Calculations on V10NbW (P2/m) with PBEsol yield an average DOS within approximately ±0.4 eV of the Fermi level of 1.466 states/eV per atom and an energy per atom referenced to the C2/m atomic arrangement of -1.434 meV per atom. With r2SCAN, we obtain for NaLiNb2S4 (P-3m1) a hole conductivity effective mass (directional harmonic mean) of 0.604 m_e, a polycrystalline shear modulus in the Voigt-Reuss-Hill approximation of 58.23 GPa, a Young's modulus (Voigt–Reuss–Hill average) of 142.4 GPa, an elastic tensor component C11 of 189.6 GPa and an elastic tensor component C12 of 54.68 GPa.